According to derived from AMSET without the carriers' screening of phonons (r²SCAN's bands fitted to HSE06's, with spin-orbit coupling), and from the phonons' Boltzmann equation (r²SCAN), ternary skutterudite Ge$_3$Ir$_2$Se$_3$ (R$\bar{3}$, No. 148) has a ZT at optimal n-type doping (T = 300 K, calculated κ$_L$) of 0.05.